crystal  system  theory  remark  result
N on O's site near the interface of SiO2 on Si(001)  0.3 Å into the Si from interface 2, at a site bonded to 2 Si, Fermi level at the VBM of Si, against N2 molecules and O2 molecules  DFT-r2SCAN  one site in one model; includes a wider rearrangement of the stack; its depth differs with its charge; not checked against measurements  defect formation energy in charge state +1 4.34 eV
homogeneous gas reaction HfF₄ + SiF₂ → Hf(SiF₃)F₃ (bond insertion)  -  ωB97X-D3(BJ)  a species has a lower isomer  Hirshfeld partial charge on Hf in the reaction product 0.94 e; Hirshfeld partial charge on Si in the reaction product 0.40 e
an N vacancy near the interface of SiO2 on Si3N4  0.7 Å into the amorphous Si3N4 from interface 1  TASK  one site in one model; the defect moves or rebonds away from this site; the same calculation in HSE06 missed its lab check  +1/-1 trap level above the valence band edge of amorphous Si₃N₄ 2.58 eV
Co at the Σ5 (001) twist grain boundary in fcc Ir  substituting for Ir, 2.71 solute atoms per nm²  DFT-r2SCAN  -  closest Co-Ir approach 2.65 angstrom; Q_Bader of solute Co 0.57 e; grain boundary expansion relative to the clean boundary, measured along the boundary normal -0.06 angstrom
bare bixbyite Y₂O₃(111) surface  reaction Y* + GaCl3(g) → [1 Ga in Y's place]* + YCl3(g) at a top Y atom (originally bonded to 5 O), 1.94 nm² surface cell  HSE06-D3(BJ)//r²SCAN+rVV10  not checked against measurements  ΔE_conv 1.84 eV
gaseous CN  name: cyano radical  G0W0@ωB97X-D3(BJ)//ωB97X-D3(BJ)  not checked against measurements  vertical ionization energy from occupied level 1 (counted from the HOMO, degenerate levels as one) 14.2 eV; vertical ionization energy from occupied level 2 (counted from the HOMO, degenerate levels as one) 14.6 eV; vertical ionization energy from occupied level 3 (counted from the HOMO, degenerate levels as one) 14.7 eV; vertical ionization energy from occupied level 4 (counted from the HOMO, degenerate levels as one) 15.4 eV; vertical ionization energy from occupied level 5 (counted from the HOMO, degenerate levels as one) 17.4 eV; vertical ionization energy from occupied level 6 (counted from the HOMO, degenerate levels as one) 29.3 eV
dissociation of adsorbed SiF₄ into SiF₃* and F* on the Ru/Si-terminated (110) surface of CsCl-type RuSi at a F precoverage of 12.3 nm⁻²  surface cell area 0.97 nm²  r²SCAN+rVV10//rev-vdW-DF2  the same calculation in rev-vdW-DF2 missed its lab check on clean surfaces' barriers; the surface itself rearranges; the layer rearranges into a lower form than its reference; an adsorbed state may be short-lived; the layer has a lower arrangement that the search missed; counts from the reactant's rearranged layer; may include a further rebuilding of the surface  activation barrier relative to the adsorbed reactant 2.09 eV
the reaction CHCHCHC* → CCHCHC* + H* on Pt(111)  -  rev-vdW-DF2  -  breaking C-H bond distance at the TS 1.51 angstrom; magnitude of the imaginary vibrational wavenumber at the saddle point, slab kept rigid 802 cm^-1; net Bader charge on the adsorbate in the activated complex -0.30 e; ZPE difference between transition state and initial state -0.15 eV